Calculated properties

DFT (r2SCAN) predicts that BiInO2 (P63/mmc) has a perceptual lightness L* of 66, a CIE 1976 a* coordinate of 19, a b* value of -14 and a C* of 24.

DFT (r2SCAN) predicts that L12 Pd3Ag has a perceptual lightness L* of 84, a CIE 1976 a* coordinate of 0.00, a b* value of 3 and a C* of 3.

DFT (r2SCAN) predicts that Y3CuAg2 (No. 123) has a perceptual lightness L* of 70, a CIE 1976 a* coordinate of 6, a b* value of 7 and a C* of 10.

DFT (r2SCAN) gives Mg2Pd2Au (No. 36) a perceptual lightness L* of 82, a CIE 1976 a* coordinate of 5, a b* value of 5 and a C* of 7.

DFT (r2SCAN) predicts that Ti4MoIr5 (P4/mmm) has a perceptual lightness L* of 81, a CIE 1976 a* coordinate of 0.00, a b* value of -1 and a C* of 1.

DFT (r2SCAN) predicts that Nb2VIr (No. 131) has a perceptual lightness L* of 85, a CIE 1976 a* coordinate of -1, a b* value of 2 and a C* of 2.

DFT (r2SCAN) predicts that Ca8N (No. 225) has a perceptual lightness L* of 82, a CIE 1976 a* coordinate of -1, a b* value of 18 and a C* of 18.

DFT (r2SCAN) predicts that Ca2Co2SiC (No. 71) has a perceptual lightness L* of 71, a CIE 1976 a* coordinate of 2, a b* value of -6 and a C* of 6.

DFT (r2SCAN) predicts that La6CoIr2Pt (R3) has a perceptual lightness L* of 75, a CIE 1976 a* coordinate of -1, a b* value of 1 and a C* of 2.

DFT (r2SCAN) predicts that Sc4Ni2Rh (No. 166) has a perceptual lightness L* of 72, a CIE 1976 a* coordinate of 1, a b* value of 4 and a C* of 4.

DFT (r2SCAN) predicts that Ca2Cu15Al2 (No. 166) has a perceptual lightness L* of 86, a CIE 1976 a* coordinate of 1, a b* value of 5 and a C* of 5.

r2SCAN+rVV10 predicts that Ag2Te3 (Immm) has a perceptual lightness L* of 86, a CIE 1976 a* coordinate of -3, a b* value of 12 and a C* of 12.